HSE06 on a learned potential's paths run on zinc indium gallium oxide Zn4InGaO7 (space group #194), migration of the Zn vacancy, ion charge: 2, path: the easiest finished: migration barrier = 1.24 eV
r2SCAN run on HfO2 (space group Pca21), Hf vacancy (remark: v_Hf(-4) may not be converged; v_Hf can rearrange into a lower defect) finished: transition level above valence band (-2/-4) = 1.11 eV
r²SCAN with HSE06 band edges run on Be2Ge2AsP3 (space group C2), O on P's site, site 2b at 0 0.78 0.5 finished: unpaired electrons (charge +1) = 0.00, unpaired electrons (charge 0) = 1, unpaired electrons (charge -1) = 0.00
HSE06 run on calcium chromium niobium oxide Ca2CrNbO6 (space group #14), (001) face, Ca2O2-terminated, with 2 O beneath, from the bulk band edges finished: ionization energy = 4.57 eV
r²SCAN+rVV10 with HSE06 band edges run on Ag2Ga2TeSe3 (space group C2), F on Te's site, in the growth that favours it most finished: formation energy with Fermi level in mid gap = 1.61 eV
r2SCAN run on TlBe2BO3F2 (space group #155), (10-14) face, O-terminated, with Be beneath, from the bulk band edges finished: electron affinity = 2.81 eV
DD-RSH-CAM run on magnesium zirconium titanium nitride Mg3ZrTi2N6 (space group #12), vacant N site, Wyckoff position 8j (0.25, 0.17, 0.27) (remark: further charges may be stable; By its imaginary polar vibration the perfect crystal would distort at 0 K, and these numbers are for the undistorted form) finished: transition level above valence band (+3/+2) = 1.05 eV, transition level below conduction band (+3/+2) = 0.61 eV, transition level above valence band (+2/+1) = 1.47 eV, transition level below conduction band (+2/+1) = 0.19 eV, transition level above valence band (+1/0) = 1.66 eV, transition level below conduction band (+1/0) = 0.00 eV
r2SCAN run on Co2Fe0.25Hf0.75Al (space group #225), random solid solution finished: formation energy = -0.47 eV/atom